First-principles data

ωB97X-D3(BJ) gives W(NH2)3Cl2 + NH3 → W(NH2)4Cl + HCl (gas-phase protonolysis) a length of the new tungsten–nitrogen bond in the first reaction product of 1.95 Å, a Mayer bond order of the new W-N bond in the first product of 1.19, a Hirshfeld charge q(W) in the first product of 0.63 e, a H–Cl internuclear separation for the new bond in the second-listed product of 1.28 Å and a H–Cl Mayer bond order in the second product (new bond) of 0.99.